Within r2SCAN meta-GGA, rhombohedral Al1 B4 N5 (R3m) is found to have a formation energy of -1.2 eV per atom.
tetragonal Ga2 N1 P1 (P4̄m2) was studied in RPA@r2SCAN, where its formation energy equals -0.4 eV per atom.
tetragonal Nb1 Sb1 Ti2 (P4/mmm) was studied in HSE06 hybrid DFT (remark: doubtful: it includes the strain energy of another functional's geometry), where its formation energy equals -0.4 eV per atom.
monoclinic ordered Mg₂In₀.₅Ga₀.₅AsN₄ (Pm) was studied in r2SCAN meta-GGA, where its formation energy equals -0.6 eV per atom.
Within DFT-LDA, trigonal Mo1 Nb1 S3 Se1 (P3m1) (remark: doubtful: it includes the strain energy of another functional's geometry) is found to have a formation energy of -1.0 eV per atom.
orthorhombic ordered Ti₀.₂₅Zr₀.₇₅ (Pmm2) was studied in DFT-LDA (remark: doubtful: it includes the strain energy of another functional's geometry), where its formation energy equals 0.1 eV per atom.
tetragonal ordered AlP₀.₄As₀.₆ (I4̄m2) was studied in DFT (PBEsol), where its formation energy equals -0.5 eV per atom.
Within MACE-MPA-0+D3(BJ) (machine-learned potential), rhombohedral La2 Se3 (R3̄c) is found to have a formation energy of -2.0 eV per atom. When La2 Se3 (I-43d) is measured, the formation enthalpy is -223 kcal/mol (298 K).